formula  symmetry  case  expt.  method  result
SC16 gallium monoarsenide  -  -  GaAs (F-43m): band gap 1.42 eV (300 K, bulk)  CAM-B3LYP  calculated smallest direct gap 2.062 eV
Cd2ZnWO6  P21/c  -  -  DFT-r2SCAN  calculated smallest direct gap 2.818 eV
CsICl₆  R-3, No. 148  (0001) plane strained biaxially by -4.5%, remaining dimensions unchanged  -  DD-RSH-CAM  calculated smallest direct gap 4.315 eV; median photon energy of the optical transitions 6.834 eV
chalcopyrite zinc germanium diarsenide  -  -  band gap 1.15 eV (chalcopyrite, 300 K)  r²SCANh  calculated smallest direct gap 1.079 eV